Formula	Theory	Remark	Thermochemical threshold at 0 K [eV]
gas-phase dissociative electron attachment e⁻ + PMe2(OSiMe3) → PMe2⁻ + OSiMe3	B2GP-PLYP-D3(BJ)//ωB97X-D3(BJ)	not checked against measurements	3.81